Computed values

[MACE-MPA-0 (machine-learned potential)] VFe3 in #221: volume = 11.1 Å³ per atom
[SG4] BaHgIn in #194: volume = 30.8 Å³ per atom
[GGA-PBEsol] Cs2CaSnO4 in #1: volume = 17.3 Å³ per atom
[PET-OMat-S (machine-learned potential)] TiNi3Si2 in #12: volume = 12.5 Å³ per atom
[PET-OMat-S (machine-learned potential)] FeCoSi in P3m1, -1% biaxial strain in the (11-20) plane: volume = 10.8 Å³ per atom
[HSE] RbLiH2Br2Cl2 in #5, [010] axis strained uniaxially by -2.4%: volume = 26.6 Å³ per atom
[PET-OMAD-S (machine-learned potential)] Mo2Ni in #140, (001) in-plane biaxial strain of -1.6%: volume = 13.6 Å³ per atom
[GGA-PBEsol] V3Pd7 in #12, spin polarisation off: volume = 14.0 Å³ per atom
[GGA-PBEsol] PbCdSn4S6 in #10, under 4 GPa pressure: volume = 22.1 Å³ per atom
[r²SCAN] Nb10Mo in #12: volume = 17.8 Å³ per atom
[HISS] NbCo6Al5 in #65 (remark: doubtful): volume = 13.0 Å³ per atom
[HISS] Ti4TaCrC4 in #156 (remark: doubtful): volume = 12.0 Å³ per atom